Calculated properties

β-Si<sub>3</sub>N<sub>4</sub> (0001) with surface densities of 6.0 nm⁻² for NH<sub>2</sub> and 6.0 nm⁻² for NH, O atom (bonded to N of the surface) of reacted O3 (split into O2 (on Si) and H2NO (with NH2 from the slab, with no bond to the surface)), adsorbed at a surface density of 0.67 × 10¹⁴ per cm² by r²SCAN+rVV10 (remark: other products may be lower) => adsorbate–substrate bond distance d(O–N) 1.26 Å, height z (z = 0 at the top heavy atom of the adsorbate-free surface) 1.6 Å
bare (110)-oriented tungsten surface, O atom (bonded to N, and to W of the surface) of intact adsorbed NO, adsorbed at a surface density of 0.88 × 10¹⁴ per cm² by r²SCAN+rVV10 (remark: at best metastable, as a reacted form is lower) => O–N bond length 1.44 Å, adsorbate–substrate bond distance d(O–W) 1.96 Å, height z (z = 0 at the top heavy atom of the adsorbate-free surface) 2.0 Å